[DFT (PBEsol)] two-dimensional SiS monolayer with the SnS-type lattice, uniform switching path, fixed lattice constants (remark: not checked against measurements; the gap closes away from the polar form, so it's sensitive to the k-mesh): polarization switching barrier = 636.33 meV per 4-atom cell